DFT results

We ran r2SCAN+rVV10 on a Hf(0001) [P6₃/mmc]/GaSe(0001) [P6̄m2] stack and found that its shortest nearest-neighbor distance across the interface is 2.57 Å and its interface dipole barrier is -0.497 eV. We ran r2SCAN+rVV10 on Fm-3m Rh(110) on F-43m CdTe(110) and found that its shortest nearest-neighbor distance across the interface is 2.63 Å and its interface dipole barrier is 0.265 eV. We ran r2SCAN+rVV10 on a ScGe₂(010) [Cmcm]/Ba₃V₂O₈(011̄2) [R3̄m] stack and found that its shortest nearest-neighbor distance across the interface is 2.06 Å and its interface dipole barrier is 0.878 eV. We ran r2SCAN+rVV10 on a Pd₃B(010) [Pnma]/MoSe₂(0001) [P6₃/mmc] stack and found that its shortest nearest-neighbor distance across the interface is 2.44 Å and its interface dipole barrier is -0.0330 eV. When a TaIr₃(111) [Pm3̄m]/MoS₂(0001) [R3m] stack is calculated with r2SCAN+rVV10, the shortest nearest-neighbor distance across the interface is 2.34 Å and the interface dipole barrier is 0.624 eV. We ran r2SCAN+rVV10 on a PaN(110) [Fm3̄m]/InAs(110) [F4̄3m] stack and found that its shortest nearest-neighbor distance across the interface is 2.94 Å and its interface dipole barrier is -1.68 eV. We ran r2SCAN+rVV10 on an Au(111) [Fm3̄m]/Cu₂ZnSiS₄(110) [Pmn2₁] stack and found that its shortest nearest-neighbor distance across the interface is 2.52 Å and its interface dipole barrier is 0.463 eV. When a V(110) [Im3̄m]/MoSe₂(0001) [P6₃/mmc] stack is calculated with r2SCAN+rVV10, the shortest nearest-neighbor distance across the interface is 2.43 Å and the interface dipole barrier is 0.479 eV. We ran r2SCAN+rVV10 on a Zn(0001) [P6₃/mmc]/Na₂Se(111) [Fm3̄m] stack, lattice match 2 and found that its shortest nearest-neighbor distance across the interface is 2.81 Å and its interface dipole barrier is 2.12 eV. When P63/mmc Sm(0001) on Fm-3m BaF2(110), fit 3 is calculated with r2SCAN+rVV10, the shortest nearest-neighbor distance across the interface is 2.29 Å and the interface dipole barrier is 2.12 eV. We ran r2SCAN+rVV10 on a W₅Si₃(100) [I4/mcm]/ThSiO₄(110) [I4₁/amd] stack and found that its shortest nearest-neighbor distance across the interface is 2.07 Å and its interface dipole barrier is 0.463 eV. When a Pt(100) [Fm3̄m]/SrBi₂Ta₂O₉(100) [Cmc2₁] stack is calculated with r2SCAN+rVV10, the shortest nearest-neighbor distance across the interface is 2.01 Å and the interface dipole barrier is -0.578 eV.